Compound & Symmetry & Case & Method & Result \\
\hline
tetragonal Rh4Ir5 & I4/mmm, no. 139 & - & PET-MAD-S 1.6 (machine-learned potential) & formation enthalpy -0.01 eV atom⁻¹ \\
Sc5In2AlN8 & C222 & neutral Al-on-In antisite, 48-atom cell & PBEsol & calculated largest energy gap near the Fermi level 0.988 eV; calculated energy of the lowest unoccupied state relative to the highest occupied state 0.988 eV \\
α′-InAg3 & - & gallium substituting for indium (Ga_In), 1-in-8 replacement & PET-OMat-S (machine-learned potential) & substitution energy 0.18 eV \\
cubic Al7Ni & Fm-3m, no. 225 & neutral vacant nickel site (Va_Ni), supercell size: 64 atoms, chemical potential limit: Al-rich & SevenNet-l3i5 (machine-learned potential) & formation energy 0.19 eV \\
ZrFeGa5 & P4/mmm & neutral Ga vacancy (12-fold site), 28-atom cell & r2SCAN & D(E) averaged from about 0.4 eV below to about 0.4 eV above EF 0.406 states/eV per atom \\
monoclinic W2TaS6 & Cm, no. 8 & isolated sheet, thickness 1 layer & r2SCAN+D3(BJ) & mean nearest-neighbor separation 2.413 Å; thickness d from the bottommost to the topmost atom 3.119 Å; unit-cell parameter a 3.236 Å; lattice parameter b 16.83 Å \\
triclinic RuNb4 & P-1, no. 2 & neutral interstitial hydrogen atom (H_i), 35-atom supercell & r2SCAN & D(E) averaged from about 0.4 eV below to about 0.4 eV above EF 0.709 states/eV per atom \\
tetragonal IrCs2Cl4Br2 & I4/mmm, no. 139 & - & MACE-MPA-0 (machine-learned potential) & elastic constant C44 4.69 GPa; ν (Hill average) 0.264; vL (polycrystal) 1.914 km/s; S-wave velocity of the polycrystalline material 1.084 km/s; Debye temperature ΘD from the average sound velocity 109.8 K \\